| Formula | Symmetry | System | Theory | Remark | Surface energy [J/m2] |
|---|---|---|---|---|---|
| La2AsSe | I41/amd | (001) surface, 6.1 Å film | rev-vdW-DF2 | doubtful: it includes the strain energy of another functional's geometry | 0.74 |